Hf3Si3N8 in R3 / DFT (LDA) / hole effective mass mh* harmonically averaged over directions 1.424 m0
PdPtS4, 2D slab, biaxially strained in plane by +1.5% / DFT-PBE / conduction-band effective mass 0.39 m0
La4ZnAs4O in P-43m, +1.5% biaxial strain in the (001) plane / r2SCAN+rVV10 / calculated band-gap energy 0.21 eV
ordered HgS0.5Te0.5 in No. 156 / Stillinger-Weber (force field) / average volume per atom 29.0 Å³ per atom
FeKSe2 in No. 15, (001)-plane biaxial strain: -1% / DFT-PBEsol / maximum atom-resolved spin moment 2.614 Bohr magnetons / strain-induced change in total energy 0.649 meV/atom / mean in-plane stress (negative in compression) -0.420 GPa [observed: unstrained FeKSe2 (C2/c): ordered moment = 3 μB (for Fe, moment perpendicular to chain)]
NiPSc in No. 62 / DFT-PBE / calculated band-gap energy 0.00 eV
BiCa2O6Ta in No. 87, cell parameters taken from Pb2BiTaO6 / HSE06@PBE / calculated min. direct gap 3.775 eV
CdI2-type hafnium disulfide / r2SCAN+D3(BJ) / conduction-band effective mass 0.61 m0
orthorhombic NiSiTi / WC / electronic density of states near the Fermi level (within about 0.4 eV) 0.528 states/eV per atom
CoCu in No. 65 / EAM (force field) / average volume per atom 11.7 Å³ per atom
Al2As6GaIn3 in No. 156 / DFT-PBE (remark: doubtful: it includes the strain energy of another functional's geometry) / ΔEf -0.31 eV per atom
WMo2 in P-3m1, +3.6% biaxial strain in the (0001) plane / AM05 / lowest zone-center optical phonon frequency (negative if imaginary) 160.5 cm-1
C3Si2Ti in No. 156, (0001)-plane biaxial strain: -3% / DFT-PBEsol / a-axis length 3.053 Å / lattice parameter c 15.86 Å / ρ 3.632 g/cc / average nearest-neighbor distance ⟨dNN⟩ 1.883 Å / shortest C–neighbor distance in the first coordination shell 1.862 Å / maximum first-shell bond length around carbon 2.072 Å
BiS4SbSn, 2D slab / HSE06@PBE (remark: doubtful) / CBM depth below vacuum 5.07 eV
CoFe2Ga in No. 225 / DFT-PBEsol / net spin moment 1.40 Bohr magnetons per atom [observed: saturation moment per atom = 1.27 μB (L2_1)]
Ni2RuSi6 in No. 164, (0001)-plane biaxial strain: +0.8% / DFT-PBEsol / electronic density of states near the Fermi level (within about 0.2 eV) 0.263 states/eV per atom / mean in-plane stress (negative in compression) 2.262 GPa
InSeTeY in No. 160 / SevenNet-l3i5 (machine-learned potential) / C44 9.24 GPa / isotropic Poisson ratio (VRH) 0.311 / polycrystalline longitudinal sound velocity 2.744 km/s / shear sound speed (polycrystalline) 1.437 km/s / θD^el 149.7 K
Al2As3Ga4P3 in No. 6 / DFT-PBE (remark: doubtful) / conduction-band effective mass 0.13 m0
Mo2Nb4C3N3 in P3m1 / DFT-PBE / average volume per atom 10.6 Å³ per atom
ordered Ge0.25Si0.75 in No. 6, (001) in-plane biaxial strain of -4.5%, no out-of-plane cell relaxation / DFT-PBE / average nearest-neighbor distance ⟨dNN⟩ 2.307 Å / shortest Ge–neighbor distance in the first coordination shell 2.335 Å / maximum first-shell bond length around germanium 2.382 Å
CGeTe4 in No. 5, under 3 GPa pressure / DFT-PBE / electronic density of states near the Fermi level (within about 0.4 eV) 0.379 states/eV per atom
SnSiO4 in Cmmm, +2.4% biaxial strain in the (010) plane / DFT-PBEsol / average volume per atom 10.4 Å³ per atom
Ge2VSbTe5 in P3m1 / rVV10 / average volume per atom 29.2 Å³ per atom
Al3Co2NbTi2 in No. 25, [100] axis strained uniaxially by -2.4% / PET-OMat-S (machine-learned potential) / strain-induced change in total energy 2.445 meV/atom / uniaxial tensile stress (negative in compression) -2.003 GPa